Computed values

Compound, Space group, System, Theory, Remark, Result
amorphous Ga2O3, -, "O atom (neighbours Ga at 1.92 Å (which has 5 O), Ga at 1.96 Å (3 O), Ga at 2.03 Å (5 O), Ga at 2.10 Å (5 O); 3.53 Å from the defect) at an O vacancy (charge 0; the missing O was bonded to 3 Ga; nearest metals Ga at 1.2 Å, Ga at 1.9 Å, Ga at 2.5 Å, Ga at 3.3 Å and Ga at 3.4 Å), 1 eV broadening, energies calibrated against the measured ZnO peak", r2SCAN with a full core hole, such values missed their lab check; a learned potential made the glass; includes a lasting rearrangement of the glass, energy of the 5th of 6 peaks in the oxygen K-edge X-ray absorption spectrum 545.3 eV; energy of the 6th of 6 peaks in the oxygen K-edge X-ray absorption spectrum 547.1 eV
layer of surface-bound H atoms on (021)-oriented ZrSi2 with silicon termination (unit cell with c < a < b), -, 0.92 nm² surface supercell, rev-vdW-DF2, not checked against measurements; at best metastable in rev-vdW-DF2, "ΔEf per adsorbate at 21.8 nm^-2 vs. H2(g), mean -0.08 eV"
Sb-for-Si substitution at the Si-terminated CoSi2(111)/N-terminated TaN(0001) (WC-type) CSL interface, -, "0.86 nm² of interface per solute atom, surface cell ratio 7:12, relative rotation 10.9°, residual TaN strain -2.2% / -2.2%", DFT (r2SCAN), "this method missed its lab check; an idealized interface, with no sites tried inside the TaN; a lower structure may exist; the clean interface may be only metastable; the conductor would break within itself first; the fracture surfaces are metastable", "Rice-Wang change in work of separation per solute atom, solute on the TaN fracture surface (negative if embrittling) -0.55 eV; change in interfacial work of separation ΔW_sep per area, solute on the TaN side after fracture -0.10 J m-2"
MoS2 in the monolayer limit, -, "one impact of a neutral 25 eV H atom, incident along the normal, on a line that passes 1.44 Å from S at the top and 1.89 Å from S at the top, slab at 0 K", RPBE molecular dynamics, "not checked against measurements; one trajectory, not a mean", greatest recoil energy of any of the slab's atoms 0.01 eV
tantalum disilicide, "P6_222, No. 180", "neutral Si monovacancy, Δμi ≤ 0 and vacancy E_f ≥ 0 as the only bounds on the rich limits, no limits from other compounds", RPBE on r2SCAN geometries, not checked against measurements, E_f (Ta-rich) 1.15 eV; E_f (Si-rich) 1.81 eV
oxidative addition reaction Ir(CH2CHCH2)(CO)2 + NH3 → IrH(CH2CHCH2)(NH2)(CO)2 in the gas phase, -, -, PBE0-D3(BJ)//ωB97X-D3(BJ), the same calculation in ωB97M-V missed its lab check on activation energies, singlet TS enthalpy relative to isolated reactants (T = 298 K) 133.1 kJ mol⁻¹
Co grown pseudomorphically on Pd(110), -, 1 ML thick, r2SCAN+rVV10, the slab's magnetism may be an artefact, "Φ 4.27 eV; d_min(first layer–Pd_sub) 2.49 Å; mean Bader charge per first-layer atom 0.43 e; magnitude of the topmost atomic layer's Hirshfeld magnetic moment per atom (spin only) 2.32 Bohr magnetons; top-layer d-band center, εd − EF -1.77 eV"
La2IrIn8, P4/mmm, r2SCAN structure, r2SCAN+SOC, -, mean Fermi velocity vF 7.03 ×10⁵ m/s
α-alumina, -, interstitial Fe, DD-RSH-CAM, a lower state may be missing; a charge may not be stable; the carriers may be the host's own; this method missed its lab check, upper limit of the stable charge-state range 5 e
β-Si3N4, P63/m, "Au on Si's site, in its lowest form at each charge", DD-r2SCAN, not checked against measurements, "(2-/3-) thermodynamic transition level above the valence band edge 3.98 eV; dε(-2/-3)/dP, referenced to the VBM -2 meV/GPa; shift per unit pressure of the (-2/-3) trap depth measured from the conduction band edge, EC − ET 16 meV/GPa"
one yttrium atom on an unsupported 1H-MoTe2 monolayer with a pair of tellurium vacancies stacked directly above one another in the two faces, -, -, rev-vdW-DF2 on r2SCAN+rVV10 geometries, not checked against measurements; leaving the opening costs more, penetration barrier through the sheet from the most stable site 0.91 eV
gallium antimonide, -, "interstitial H, minimum-energy configuration at every charge state", hybrid DFT (HSE06), not checked against measurements, "variation in defect formation energy with Fermi level at the top of the valence band, charge state +1, isotropic volume change of -1.5% 82 meV; variation in defect formation energy with Fermi level at the top of the valence band, charge state +1, isotropic volume change of +1.5% -78 meV; E_f(ε) − E_f(0) for charge state q = +1 with EF at the VBM, biaxial strain ε = -2% in the (001) plane, most favorable orientation 202 meV; E_f(ε) − E_f(0) for charge state q = +1 with EF at the VBM, biaxial strain ε = +2% in the (001) plane, most favorable orientation 17 meV; formation enthalpy change of the defect in charge state +1 with uniaxial loading along [110] to -1% strain, preferred orientation, Fermi energy at the valence-band edge 81 meV; formation enthalpy change of the defect in charge state +1 with uniaxial loading along [110] to +1% strain, preferred orientation, Fermi energy at the valence-band edge -7 meV"
H3O⁺-assisted cleavage of the Si–N bond of SiF3-NHSi(OH)3 (a Si3N4 model cluster) by HF in water, -, "with 3 extra water molecules treated explicitly, 1 mol L⁻¹ preassembled etchant, via an associative pathway", LC-ωPBE-D3(BJ)/SMD//B3LYP-D4, this method missed its lab check; the change with temperature is unreliable; ωB97M-V's Si-N barriers are far below those from measured etch rates, "log10 k (Eyring, per bond, k in s⁻¹, 80 °C, 1 M preassociated etchant) 4.9"
nitrogen substituting for oxygen in amorphous indium gallium zinc oxide (In:Ga:Zn = 3:1:1), -, "at the oxygen site whose three bonds to indium measured 2.03, 2.06 and 2.09 Å before defect formation", DFT (r2SCAN), "a learned potential made the glass; not checked against measurements, and a related check on crystals missed; the RPA puts such levels lower in energy; one site in one model", (+/-) thermodynamic transition level below the conduction band edge 0.03 eV
amorphous InGaZnO4 with a low mass density of 5.24 g cm⁻³, -, "O atom (bonded to 2 In and 1 Zn; 3.64 Å from the defect) at interstitial H (charge -1; as a hydroxyl; nearest metals Ga at 2.4 Å, Zn at 2.5 Å, Ga at 3.1 Å, Ga at 3.6 Å and Zn at 3.6 Å)", DFT (r2SCAN), "not checked against measurements; a learned potential made the glass; it may ionize in a larger cell; metals trap two of the electrons, and in HSE06 such forms are almost never as stable as charge +1; includes a lasting rearrangement of the glass; without the cell's charged background, about 0.2 eV higher per unit of positive charge; with the core hole its sign may differ", "initial-state O 1s binding energy relative to the average for oxygen in the defect-free film -0.10 eV; O 1s binding energy shift without final-state effects, relative to the same atom in the absence of the defect -0.29 eV"
gas-phase reaction MoOCl4 → MoOCl3 + Cl, -, -, optB88-vdW//PBE0-D3(BJ), -, molar enthalpy of reaction at 298 K 242.8 kJ mol⁻¹